SrPtAs (P-6m2), (11-20) surface, 10.6 Å film by r²SCAN -> mean NN distance 2.672 Å, extent of the slab's atomic coordinates along the surface normal 8.995 Å, closest atom–atom distance 2.398 Å
AgCuAl2Te4 (I-42m) by PET-OMat-S (machine-learned potential) -> formation energy -0.34 eV atom⁻¹